Task: estimate the r2SCAN result for a (20-1)-oriented monoclinic Pd₄Ni₄W₃ surface (space group C2/m) (spin polarization neglected).
Answer: electron work function 4.63 eV

Q: What does derived from HSE06, and from the study of doping limits (r2SCAN+rVV10, against HSE06's band edges) give for tetragonal Al₅BeMg₉Cu₅Te₂₀ (space group I-4)?
A: The energy span from the hole-doping limit to the electron-doping limit is 0.64 eV.

Q: What does r2SCAN give for La3Al2O7 (space group I4/mmm)?
A: The crystal density is 6.73 g/cm3, the energy above the lowest-energy combination of other phases is 63 meV/atom, the crystal binding energy relative to isolated atoms is 6.72 eV/atom and the Fermi-level density of states is 0.19 per eV per atom.

Q: What does r2SCAN give for a (110)-oriented cubic Pb₄IrCa₁₂ surface (space group Im-3m)?
A: The surface energy is 0.73 J m-2.

Task: estimate the r2SCAN result for a (0001)-oriented hexagonal Sn₂Ir₂Sb surface (space group P6₃/mmc).
Answer: electron work function 3.95 eV

Task: estimate the HSE06 result for cubic Tl₂MoO₄ (thallous molybdate) (space group Fd-3m).
Answer: calculated band gap E_g 2.56 eV

Q: What does r2SCAN give for orthorhombic Ga₂AuCo₃ (space group Pmma) (remark: the magnetic order is undecided)?
A: The magnetization M is 0.79 μ_B/atom.

Q: What does r2SCAN give for a (111)-oriented orthorhombic Fe₂ThB₂ surface (space group Fddd) (spin polarization neglected)?
A: The surface energy is 1.95 J m-2.

Task: estimate the r2SCAN result for monoclinic AlLiSi₂As₄ (space group Pc).
Answer: formation energy -0.36 eV/atom

Task: estimate the HSE06 result for AgAlSnSe4 (space group I-4).
Answer: calculated smallest direct gap 2.16 eV and energy above the lowest-energy combination of other phases -2 meV/atom

Q: What does r2SCAN give for a (010)-oriented orthorhombic LuCs₃As₂ surface (space group Ibam)?
A: The surface energy is 0.14 J m-2.

Task: estimate the r2SCAN+rVV10 result for monoclinic Ge₃SbAs₂ (space group C2/m).
Answer: average volume per atom 25.1 Å³ per atom

Task: estimate the r2SCAN+U result for rhombohedral Ti₆Fe₆Zn₁₁O₃₂ (space group R32).
Answer: modulus of elasticity in shear 67 GPa and Young's modulus of elasticity 177 GPa

Task: estimate the HSEsol result for monoclinic Al₃TeS₂ (space group Cm).
Answer: calculated smallest direct gap 2.24 eV, calculated band gap including spin-orbit coupling 2.16 eV, crystal density 2.96 g/cm3 and energy above the lowest-energy combination of other phases 43 meV/atom

Task: estimate the r2SCAN+rVV10 result for orthorhombic Ta₄AlKTe₄ (space group C222).
Answer: magnetization M 0.00 μ_B/atom

Task: estimate the r2SCAN result for a (3-1-21)-oriented rhombohedral MoVTiN₃ surface (space group R3).
Answer: surface energy 3.17 J m-2